Crystal, Symmetry, Functional, Remark, Static dielectric constant, measured
Na2ZrMoO6, "R3, no. 146", PBE, -, 65.0, -
Li2NbBiO6, "R-3, no. 148", PBE, -, 45.2, -
LiSr3SbO6, "R-3c, no. 167", PBEsol, -, 14.8, -
Cd3F2Cl4, I4/mmm, r2SCAN, -, 10.2, -
Sc3InGa2N6, "C2/m, no. 12", PBEsol, -, 54.6, -
NaLiC2, Imm2, r2SCAN, -, 7.1, -
fluorite-type magnesium fluoride, -, PBE, -, 10.7, "MgF2 (P42/mnm): static permittivity = 5.1 (ceramic, hot-pressed)"
InAlO3, "C2/m, no. 12", PBEsol, -, 9.0, -
γ-germanium(IV) nitride, "Fd-3m, no. 227", PBE, -, 16.4, Ge3N4 (phase not stated): static permittivity = 6.5 (film)
NaH, Fm-3m, PBE, -, 10.1, -
GaBN2, "R3m, no. 160", PBEsol, -, 10.9, -
Sr4HfTiZr2O12, P4/m, PBEsol, -, 89.5, -
Sc2GeSiO7, "Cm, no. 8", PBEsol, -, 11.7, -
Li4Mg4As3P, "P-43m, no. 215", PBEsol, doubtful, 12.2, -
Mg3H2Cl4, I4/mmm, PBEsol, -, 8.9, -
IrSbS, "Pmn2_1, no. 31", LDA, doubtful, 20.6, -
BaAlBTiO6, R3, PBE, -, 13.2, -
MgZn3O4, "Pm, no. 6", PBEsol, doubtful, 8.7, -
lithium bismuthide, "Immm, no. 71", PBEsol, doubtful, 24.5, -
B2SbAs, "P-4m2, no. 115", PBE, doubtful, 11.3, -
Hf3ZrP4I4, "P3m1, no. 156", PBE+D3(BJ), -, 18.6, -
SnSiGe4N8, "Pm, no. 6", PBEsol, -, 11.7, -
SrCa2Ga3Ge3H3, "R3, no. 146", PBEsol, doubtful, 24.1, -
KTlTiF6, "P3m1, no. 156", PBEsol, -, 18.4, -
CsRbCl2, "P4/mmm, no. 123", PBEsol, -, 6.1, -
Zn2SnSiO6, R3, PBEsol, -, 17.4, -
Sr2SeS, "P4/mmm, no. 123", PBE, -, 12.6, -
Sc2AsPO8, I-4m2, PBEsol, -, 13.0, -
ZnCdAl4O8, "F-43m, no. 216", PBE, -, 9.8, -
Mg2GeSiN4, P21, PBEsol, -, 9.1, -
anhydrite-type NaO4Cl, -, PBE, -, 5.8, "static permittivity = 5.76 (298 K, at 1 kHz)"
Li3AlGa2O6, "C2/m, no. 12", PBEsol, -, 37.0, -